crystal & space group & theory & result \\
\hline
monoclinic Cr$_2$Mn$_4$Ga$_3$N$_3$ & C2/c & HSE06 & computed electronic band gap 0.00 eV \\
Ni3RhPd & P-1 & r²SCAN & Drude plasma energy ħΩ_p 4.62 eV; RMS Fermi velocity 3.09 ×10⁵ m/s; electrical resistivity times electron MFP 9.05 ×10⁻¹⁶ Ω m²; minimum unscreened plasma frequency 4.19 eV; plasma frequency along the direction where it is highest 5.11 eV; ρλ product along the best axis 8.25 ×10⁻¹⁶ Ω m² \\